Simulation summary

r²SCAN+rVV10 gives the reaction Al(N2H4)* + 3 F* → AlF3(N2H4)(g) at the added Al atom (originally bonded to 5 F) on alpha-AlF$_3$ (01$\bar{1}$2) slab with one surplus AlF$_3$ formula unit on the surface (1.92 nm² supercell) (remark: not checked against measurements; a state may be metastable) an etch product desorption energy of 3.85 eV.